Calculated properties

compound, space group, system, method, remark, result
ordered Zr0.5Ti1.5Ge, I4mm, "neutral V(Zr), 30-atom cell, from the pure elements", WC, doubtful: it includes the strain energy of another functional's geometry, formation energy 4.09 eV
La3AgSnS7, P63, "Se(S) (site 2 of 3), 1 in 14", evGW@r²SCAN, -, theoretical widest gap near the Fermi level 4.052 eV; theoretical gap between filled and empty levels 4.052 eV
Mg2VO4, Fd-3m, "Fe(V), 1 in 4", r2SCAN, doubtful: this method may have relaxed the cell to another structure than the given one, density of states within about 0.4 eV of the Fermi level 0.206 states/eV per atom
ZrMnIrGe, F-43m, -, HSE06, doubtful, mean electron effective mass 0.96 m_e
Ta2W2S3Se5, Cm, -, vdW-DF-C09, doubtful: it includes the strain energy of another functional's geometry, formation energy -0.85 eV/atom
Rb2NbCl6, Fm-3m, "Sb(Nb), 1 in 4", r2SCAN, -, substitution energy 1.99 eV
MgZrNb2O8, P2, "neutral Nb vacancy (site 2 of 2), 48-atom cell, from the pure elements", r²SCAN+D3(BJ), doubtful: it includes the strain energy of another functional's geometry, formation energy 18.30 eV
rock-salt lanthanum monosulfide, -, "neutral V(S), 32-atom cell", r2SCAN, -, density of states within about 0.4 eV of the Fermi level 0.581 states/eV per atom
ordered Cd0.8Hg0.2O, C2/m, -, HSE06, doubtful, theoretical band gap 0.27 eV
Ta6CrRu, I4/mmm, -, r²SCAN-L, doubtful: it includes the strain energy of another functional's geometry, formation energy -0.14 eV/atom
SrV3O7, Pmmn, -, rMGGAC, -, largest spin moment on one atom 1.041 μB
Ti2AgAl3, Cmmm, "(010) surface, 6.2 Å film", HSE06, -, theoretical band gap 0.00 eV